DFT results

formula; space group; theory; formation enthalpy [eV atom⁻¹]; observed
InRu2P; Pmmn; r²SCAN; -0.45; -
scheelite-type MoSrO4; -; r²SCAN; -2.77; formation enthalpy = -370 kcal/mol (298 K)
ZrScN2; R-3m; r2SCAN+rVV10; -2.17; -
BiTlO2; P2/c; rev-vdW-DF2; -1.04; -
MgCs4Sb2; R-3m; r2SCAN+rVV10; -0.56; -
Rh3Ni3MgP4; P-6m2; r²SCAN; -0.69; -
BiBa3N; P6_3/mmc; r2SCAN+rVV10; -1.09; -
W5Si3Te3Se7S6; Pm; r2SCAN+rVV10; -0.53; -
CaLu4Hf3N8; R-3m; r²SCAN; -1.97; -
SnTi3O8; C2/m; B3LYP; -2.85; -
Ag3Mg; P6_3/mmc; r²SCAN; -0.13; -
anatase-type SnO2; -; HSE; -1.62; SnO2 (tetragonal, P42/mnm): formation enthalpy = -580.7 kJ/mol (298 K)